Simulation summary

Formula	Space group	System	Functional	Remark	Result	measured
RbCdP	P-6m2	-	PET-OMat-S (machine-learned potential)	-	lowest zone-center optical phonon frequency (negative if imaginary) 64.49 cm^-1	-
intermetallic Gd2MnNi2	Immm, orthorhombic	-	HSE06	doubtful: it relaxed to a cell whose proportions differ from the given one's by over 8%	ΔHf -0.29 eV atom⁻¹	-
Cu2CdSiS3Se	Cm	-	MACE-MPA-0 (machine-learned potential)	without LO-TO splitting	ω_max(Γ) 449 cm^-1	-
ordered Sn0.125Ge0.625Si0.25	Cmm2, orthorhombic	+4.5% biaxial strain in the (001) plane, other dimensions held	r²SCAN	-	DOS near EF (about ±0.2 eV) 0.032 states/eV per atom; strain-induced change in total energy 44.69 meV atom⁻¹; ⟨σ∥⟩ (tension positive) 6.096 GPa	-
intermetallic Lu2PtAl3	R-3m, rhombohedral	-	r²SCAN	-	volumetric mass density 9.447 g cm⁻³; average nearest-neighbor distance ⟨dNN⟩ 2.823 Å; a 5.415 Å; c lattice constant 13.00 Å; average Lu-site bond length (16 nearest neighbors) 3.189 Å	-
intermetallic BaAl2Sn3	P6/mmm, hexagonal	-	optB88-vdW	-	ΔHf -0.20 eV atom⁻¹	-
zinc-blende CdTe	F-43m, cubic	+3% uniaxial strain along [110]	SCAN+rVV10	-	calculated lowest direct bandgap 0.888 eV	unstrained CdTe (F-43m): band gap = 1.45 eV (298 K)
LaAg3Al2	Cmmm	-	HSE06	-	DOS near EF (about ±0.2 eV) 0.384 states/eV per atom	-
ZrNi2Si2 (zirconium nickel silicide)	I4/mmm, tetragonal	+2.4% biaxial strain in the (001) plane	HSE06	-	calculated bandgap 0.00 eV	-
2H-NbS2	-	+1% uniaxial strain along [11-20]	GFN1-xTB (tight binding)	doubtful: it relaxed to a cell whose proportions differ from the given one's by over 8%	mean atomic volume 15.7 A^3/atom	-
intermetallic Fe2Pt2Al	C2/m, monoclinic	-	EAM (force field)	without LO-TO splitting	ω_max(Γ) 300 cm^-1	-
Pd2NiSi6 (palladium nickel silicide)	P-3m1, trigonal	-	GGA-PBEsol	-	bulk modulus 146 GPa	-
InGaAsSb	R3m	-	HSE06	-	ΔHf -0.27 eV atom⁻¹	-
Sc3IrPt2	C2/m	-	GGA-PBEsol	-	highest Γ-point phonon frequency of the simulation cell 309.6 cm^-1	-
TiPtCu	P4/nmm	-	HSE12s	-	DOS near EF (about ±0.2 eV) 0.274 states/eV per atom	-
Na2PbGeBr6	R3, rhombohedral	at 3 GPa	DD-PBE0	-	calculated bandgap 3.34 eV	-
CaMg5As4 (calcium magnesium arsenide)	P-3m1, trigonal	-	MACE-MPA-0 (machine-learned potential)	-	mean atomic volume 22.8 A^3/atom	-
GeO2	Pna21	-	GGA-PBEsol	-	bulk modulus 20 GPa	GeO2 (amorphous): bulk modulus = 24 GPa (adiabatic)
ordered Si0.5Sn0.5	Pmma, orthorhombic	at 2 GPa	HSE06	-	calculated bandgap 0.29 eV	-
intermetallic TaGa	Cmcm, orthorhombic	-	PET-MAD-S 1.6 (machine-learned potential)	-	lowest zone-center optical phonon frequency (negative if imaginary) 59.07 cm^-1	-
intermetallic FeCo2Ir6	P-31m, trigonal	-	SevenNet-l3i5 (machine-learned potential)	not the ground state	Hill-averaged shear modulus GH 128.4 GPa; isotropic Young's modulus in the Voigt–Reuss–Hill (VRH) scheme 323.4 GPa; highest Γ-point phonon frequency of the simulation cell 363.2 cm^-1; E_mix (ref. FeIr2 and CoIr2, both P-3m1) -13.46 meV atom⁻¹; VRH Poisson's ratio 0.260; vL (polycrystal) 4.670 km s⁻¹	-
NbW3Si8 (niobium tungsten silicide)	Pmmm, orthorhombic	-	SCAN	-	DOS near EF (about ±0.4 eV) 0.203 states/eV per atom	-
intermetallic LaHf2Cu3In6	C2/m, monoclinic	-	GGA-PBEsol	-	bulk modulus 88 GPa	-
intermetallic NbPd2	Cmcm, orthorhombic	-	rSCAN	-	DOS near EF (about ±0.2 eV) 0.834 states/eV per atom	-